Calculated properties

r²SCAN on r²SCAN+rVV10 geometries gives a surface Cu atom (bonded to 9 Cu, and to Si of the adsorbate; 0.1 Å below the adsorbate-free surface's top heavy atom; one of 2 alike) beside the adsorbed product of the step SiH2* → SiH* + H* (earlier: SiH4 dissociates at its bond to H, then the fragment gives H to the face) on clean Cu(111) surface (coverage 1.14 per nm²) (remark: the product may have lower forms) a net Bader charge of the copper atom in the ground state of -0.19 e and a Bader charge on core-ionised Cu, counting the hole's positive charge of 0.36 e. r²SCAN on r²SCAN+rVV10 geometries predicts that a surface Cu atom (bonded to H and O, and to Si of the adsorbate; 0.7 Å below the adsorbate-free surface's top heavy atom) beside reacted trisilylamine (split into H8NSi3 (on Cu and O) and H (on Cu)) on Cu2O(111) (clean surface) (coverage 0.81 per nm²) (remark: another termination may be more stable; the surface is metastable, as it has a lower form; other products may be lower) has a net Bader charge of the copper atom in the ground state of 0.46 e and a Bader charge on core-ionised Cu, counting the hole's positive charge of 0.99 e.